Crystal; Space group; Case; Functional; Remark; ²⁹Si isotropic hyperfine coupling constant [MHz]; Silicon-29 dipolar hyperfine coupling constant (A∥ − A_iso)/2 [MHz]
4H-SiC; P63mc; Cr_Si, 4H polytype, charge +1, spin 1/2, on the hexagonal site of Si, about C1 symmetry, nucleus: Si with 4 C at 1.87 to 1.91 Å, 3.1 Å from the atom with the most spin, the higher in isotropic coupling's size of 2 such; PBEsol on HSE06 geometries; the isotropic part lacks core polarization; -15.4; -2.54
Si; -; Sc_i, charge +1, spin 1, about C3v symmetry, nucleus: Si with 4 Si at 2.31 to 2.44 Å and 1 Sc at 2.55 Å, 2.55 Å from the atom with the most spin; PBEsol on HSE06 geometries; "the ground state is unsure; the isotropic part lacks core polarization"; 3.56; 0.28
beta-Si3N4; P63/m; interstitial C, charge +1, spin 1/2, about C1 symmetry, nucleus: Si with 4 N at 1.71 to 1.89 Å, 2.74 Å from the atom with the most spin; PBEsol on HSE06 geometries; the isotropic part lacks core polarization; -57.5; -2.67
alpha-quartz SiO2; -; Sc_Si, charge 0, spin 1/2, about C1 symmetry, nucleus: Si with 4 O at 1.60 to 1.63 Å, 3.47 Å from the atom with the most spin; DD-PBE0 on HSE06 geometries; "HSE06, which gave the structure, may spread the hole too far; the isotropic part lacks core polarization"; 2.56; -0.41